Simulation summary

Q: What does DFT-r2SCAN give for Ba8Sr6Ni [#148]?
A: The magnetisation is 0.018 T and the spin polarisation at Fermi level is 24 %.

Task: estimate the DFT-r2SCAN result for Ca2GaSn [#38].
Answer: plasma frequency 2.58 eV, rms Fermi velocity 5.16 ×10⁵ m/s, resistivity times mean free path 40.3 ×10⁻¹⁶ Ω m², lowest plasma frequency 1.35 eV, highest plasma frequency 3.90 eV and resistivity times mean free path along best axis 18.4 ×10⁻¹⁶ Ω m²

Task: estimate the DFT-r2SCAN result for VNiAl2 [#123].
Answer: states at the Fermi level per eV per atom of its element (V 3d) 0.64, states at the Fermi level per eV per atom of its element (Ni 3d) 0.36 and states at the Fermi level per eV per atom of its element (Al 3p) 0.19

Task: estimate the DFT-r2SCAN result for BaCuBSe3 [C2/m].
Answer: r2SCAN gap without the coupling 0.98 eV

Q: What does r2SCAN+rVV10 shifted to the HSE06 gap give for AgAlBr3Cl [#1]?
A: The onset of direct absorption at 1 per μm is 4.81 eV, the calculated onset above band gap is 0.22 eV, the onset of direct absorption at 10 per μm is 5.81 eV, the direct absorption at 589 nm is 0.00 per μm and the efficiency of an ideal solar cell 0.5 μm thick by direct absorption is 0.0 %.

Task: estimate the DFT-r2SCAN result for L21 TiMnRh2.
Answer: interband ε2 (3 eV) 22 and interband ε2 (5 eV) 11

Task: estimate the DFT-r2SCAN result for CaPtInGa [#12].
Answer: reflectance (450 nm) 52 %, reflectance (550 nm) 51 %, reflectance (633 nm) 55 % and reflectance (650 nm) 56 %

Q: What does r2SCAN+rVV10 give for MgZn3Te4 [#121]?
A: The bulk modulus is 48 GPa.

Task: estimate the r2SCAN+rVV10 result for CuZn2F8 [P-1].
Answer: quadrupole coupling size (Zn) 11.0 MHz and highest NQR line (Zn) 3.08 MHz

Q: What does DFT-r2SCAN give for Sc4RuCu2Al [#166] (remark: metallic, and in good metals electrons carry most of the heat)?
A: The bulk over shear modulus is 2.18, the longitudinal sound speed is 5.64 km/s, the transverse sound speed is 3.01 km/s, the mean sound speed is 3.36 km/s, the Debye temperature is 386 K and the minimum lattice thermal conductivity is 0.96 W/(m K).

Q: What does DFT-r2SCAN give for Ti3C2 [#70]?
A: The unscreened plasma energy of free electrons is 2.58 eV, the least unscreened plasma energy over polarisations is 2.25 eV, the lowest plasmon is 18.71 eV, the sunlight absorbed by an opaque piece is 50 %, the daylight through a 10 nm film is 33 % and the width of hyperbolic range is 0.00 eV.

Q: What does DFT-HSE06 give for BaMn3Ti18O38 [#2]?
A: The calculated band gap is 1.06 eV.

Task: estimate the DFT-r2SCAN result for Cu6TaO8 [I422].
Answer: calculated band gap with spin-orbit coupling 0.00 eV

Task: estimate the DFT-r2SCAN result for ScCu4ZnAl2 [#166].
Answer: states at the Fermi level 0.44 per eV per atom

Q: What does DFT-r2SCAN give for the 151Eu Mössbauer spectrum of EuBiVO5 [P-1]?
A: The isomer shift against EuF3 (Eu) is -10.1 mm/s, the quadrupole coupling (Eu) is 9.54 mm/s, the field gradient Vzz (Eu) is 7.59 ×10²¹ V/m² and the field gradient's asymmetry (Eu) is 0.81.

Q: What does DFT-r2SCAN give for ZnSc4Se3 [#65]?
A: The energy of formation is -1.43 eV per atom.

Q: What does DFT-r2SCAN give for BaPdO3 [#185]?
A: The elastic constant (C11) is 122 GPa, the elastic constant (C12) is 49.4 GPa, the elastic constant (C13) is 36.9 GPa, the elastic constant (C33) is 212 GPa and the elastic constant (C44) is 28.0 GPa.

Q: What does DFT-r2SCAN give for Pr3OsO7 [Cmcm]?
A: The distance to the next valence band of its spin is 0.00 eV.

Q: What does r2SCAN+U give for RhTiF6 [#2]?
A: The bulk over shear modulus is 1.15, the longitudinal sound speed is 3.59 km/s, the transverse sound speed is 2.28 km/s, the mean sound speed is 2.51 km/s, the Debye temperature is 316 K and the minimum lattice thermal conductivity is 0.81 W/(m K).

Task: estimate the DFT-r2SCAN result for Fr2S2O6 [#186].
Answer: mean Bader basin volume (Fr) 41.9 Å³, mean Bader basin volume (S) 5.5 Å³ and mean Bader basin volume (O) 18.9 Å³

Task: estimate the DFT-r2SCAN result for FeCu [Cmme].
Answer: states at the Fermi level per eV per atom of its element (Fe 3d) 0.50 and states at the Fermi level per eV per atom of its element (Cu 3d) 0.12

Measurements on RbMnBr3 (P63/mmc) find an ordered moment of 3.6 μB (CsNiCl3 type, for Mn, extrapolated to 0 K, neutron diffraction).
Q: What does r2SCAN+U+rVV10 give for RbMnBr3 [#194]?
A: The largest spin moment within a sphere is 4.53 μB and the best other order less best altermagnet is -0.5 meV per magnetic atom.

Q: What does DFT-r2SCAN give for ScRh6Sb4 [P-6m2]?
A: The absorption of a small sphere in water (400 to 700 nm) is 13 μm²/μm³ and the absorption of a small sphere in water (700 to 1350 nm) is 4.8 μm²/μm³.

Q: What does DFT-r2SCAN give for Sc2RhIrIn4 [Amm2]?
A: The field gradient Vzz (Rh) is -6.36 ×10²¹ V/m² and the field gradient's asymmetry (Rh) is 0.58.

Q: What does DFT-r2SCAN give for MgFePd14 [#123]?
A: The volume is 14.8 Å³ per atom.

Q: What does r2SCAN+U give for InGeWO6 [#102]?
A: The distance to the next valence band of its spin is 0.95 eV.

Q: What does r2SCAN+rVV10 give for Hg(IO3)2 [#4]?
A: The bulk over shear modulus is 2.53, the longitudinal sound speed is 3.32 km/s, the transverse sound speed is 1.69 km/s, the mean sound speed is 1.89 km/s, the Debye temperature is 226 K and the minimum lattice thermal conductivity is 0.60 W/(m K).

Q: What does r2SCAN+rVV10 give for Cs6WAs4 [#186]?
A: The volume is 41.3 Å³ per atom.

Q: What does DFT-r2SCAN give for Y3Al [#221]?
A: The unscreened plasma energy of free electrons is 3.00 eV, the lowest plasmon is 12.56 eV, the plasmonic quality −ε1/ε2 at 633 nm is 0.69, the sunlight absorbed by an opaque piece is 41 %, the daylight through a 10 nm film is 34 % and the mean interband ε2 from 800 to 2500 nm is 34.

Task: estimate the DFT-r2SCAN result for Fe5Si3 [#140].
Answer: mean Bader charge (Fe) 0.08 e and mean Bader charge (Si) -0.13 e

Q: What does DFT-r2SCAN give for Hf6C3O2N [#12]?
A: The volume is 12.2 Å³ per atom.

Task: estimate the DFT-r2SCAN result for Ca2CuGe3 [#25].
Answer: colour CIELAB (L*) 72, colour CIELAB (a*) -2, colour CIELAB (b*) -4 and colour CIELAB (C*) 5